1. TiTaNbSi6 [P2, monoclinic]: PET-MAD-S 1.6 (machine-learned potential) volume per atom 14 Å^3/atom
2. Sc2O3 [C2/m], (100) surface, 11.3 Å film: PBE calculated VBM–CBM gap 3.7 eV [experimental value: bulk Sc2O3 (cubic, Ia-3): band gap 6.0 eV]
3. baddeleyite-type TaNO(001), 5.1 Å thick: HSE06@PBE calculated VBM–CBM gap 3.1 eV [experimental value: bulk TaNO (P21/c): band gap 2.5 eV]
4. ordered In0.75Al0.25Sb [Pmm2, orthorhombic]: PBEsol+D3(BJ) calculated VBM–CBM gap 0.0 eV
5. AgI [I-4m2, tetragonal], neutral interstitial lithium atom, biaxial ε_∥ = +3% on (001), 32 atoms/cell: r²SCAN (remark: doubtful: the moment doesn't fit the electron count, so bands are partly filled on this k-mesh) total spin magnetic moment of the cell 0.750 μ_B, maximum spin magnetic moment on a single atom 0.130 μ_B
6. Ta2W [Fmmm], (100) surface, 8.1 Å film: LDA electron work function 3.5 eV
7. Sc2Pb, (10-10)-oriented film, thickness ≈ 9 Å: PBEsol electron work function 3.3 eV
8. Cs2MoTlF6(110) [Fm-3m, cubic], 10.1 Å thick: LDA maximum spin magnetic moment on a single atom 2.487 μ_B